GaB5N3P3 [P3m1] (at 3 GPa) was studied in r2SCAN+D3(BJ), where its relative change in volume ΔV/V0 equals -2.430 %.